Calculated properties

thermal ALD of Ru on Ru(0001) from Ru(hfac)2(CO)2, then NH3, then H2, doses: 10 Pa for 2 s then 100 Pa for 10 s then 100 Pa for 10 s, with 5 s purges, hfac: hexafluoroacetylacetonate by a mean-field microkinetic model on RPBE//rev-vdW-DF2 (worse than guessing on published processes) (remark: this model missed its lab check; the model has no sink for the precursor's carbon, so any that stays limits growth; no growth of Ru; that may be false, as this functional puts deposition too far uphill) => net per-cycle Ru growth at 100 °C 0.00 atoms/nm², net per-cycle Ru growth at 200 °C 0.00 atoms/nm², net per-cycle Ru growth at 300 °C 0.00 atoms/nm², net per-cycle Ru growth at 400 °C 0.00 atoms/nm²